Task: estimate the SevenNet-l3i5 (machine-learned potential) result for HfWC (P3m1).
Answer: formation energy -0.40 eV/atom